{"formula": "Mo2SiGe", "sg": "Cmmm", "xc": "r²SCAN", "E_f [eV/atom]": 0.1}